* ZrSnS4 [Pmn21]: r2SCAN+rVV10 principal EFG component V_zz at the Zr site 4.64 ×10²¹ V/m², EFG asymmetry parameter η at the Zr site 0.26, magnitude of the Zr quadrupole coupling constant 19.7 MHz, max. NQR freq. (Zr) 5.85 MHz, principal EFG component V_zz at the Sn site 5.28 ×10²¹ V/m², EFG asymmetry parameter η at the Sn site 0.16
* Sr2LaNbO6 [P21/c]: r²SCAN effective electron mass in the b direction 0.85 m0, electron effective mass in a direction tilted 7 degrees from the a axis 1.1 m0, electron effective mass in a direction tilted 7 degrees from the perpendicular to the ab plane 1.5 m0
* YZr2Cu4Si4 [Immm]: r²SCAN real permittivity ε′ at 633 nm 6.8, imaginary part of the dielectric constant at a wavelength of 633 nm 23
* SrNiGe [C2/m]: r²SCAN formation energy -0.5 eV atom⁻¹
* CuNiSnS4 [Imma]: r²SCAN theoretical energy gap for the semiconducting spin direction 0.68 eV
* Nb3VC2P2 [P3m1]: r²SCAN nearest-neighbour bond length d(V–C) 2.12 Å, nearest-neighbour bond length d(Nb–C) 2.21 Å, nearest-neighbour bond length d(V–P) 2.46 Å, nearest-neighbour bond length d(Nb–P) 2.56 Å
* C15H13IN2OS [P-1]: HSE06 theoretical electronic band gap 3.1 eV
* CsUTe2Cl [P21/m]: r2SCAN+rVV10 VB1–VB2 splitting in the spin channel of the VBM 0.00 eV
* BaNiCuZn [R3m]: r²SCAN volume 21 Å³/atom
* CsPdTc2O8 [C2/m]: r²SCAN volume 18 Å³/atom
* Ca3Au4Sn [R-3m]: r²SCAN number of electrons in occupied 5d states per Au atom 9.8, centroid of the occupied Au 5d PDOS (E_F = 0) -4.61 eV, number of electrons in occupied 5s states per Sn atom 1.8, centroid of the occupied Sn 5s PDOS (E_F = 0) -7.06 eV, number of electrons in occupied 5p states per Sn atom 3.4, centroid of the occupied Sn 5p PDOS (E_F = 0) -2.76 eV
* Hf3ZrN3 [I-43m]: r²SCAN principal EFG component V_zz at the Hf site -2.43 ×10²¹ V/m², EFG asymmetry parameter η at the Hf site 0.27, magnitude of the Hf quadrupole coupling constant 198 MHz, max. NQR freq. (Hf) 42.1 MHz, principal EFG component V_zz at the Zr site -3.67 ×10²¹ V/m², EFG asymmetry parameter η at the Zr site 0.00
* TlAlTe2 [C2/m]: HSE06 theoretical electronic band gap 1.2 eV
* Cs2LiYBi2 [Ibam]: r2SCAN+rVV10 theoretical electronic band gap 1.2 eV
* K3GdNb2O8 [P-3m1]: r²SCAN energy separation between the spin-up and spin-down valence band maxima 0.00 eV, CBM offset between the two spin channels 0.22 eV
* HfTiAg4 [P4/mmm]: r²SCAN magnitude of the Ti quadrupole coupling constant 15.4 MHz, max. NQR freq. (Ti) 3.29 MHz